Simulation summary

Formula & Case & Method & Remark & Perpendicular height of arsenic measured from the outermost atoms of the clean surface [Å] & off-site displacement of As [Å] & r(As–nearest Si) [Å] & q$_{Bader}$(As) [e] & Maximal displacement magnitude among host atoms [Å] \\
\hline
substitutional As on the Ti site 1.0 Å below the Si-terminated C49-TiSi$_{2}$(021) surface & a < c < b axis convention, As leaves the site on relaxation & rev-vdW-DF2 & the real surface would probably be partly covered by its own adatoms & 0.89 & 1.95 & 2.49 & -0.36 & 0.27 \\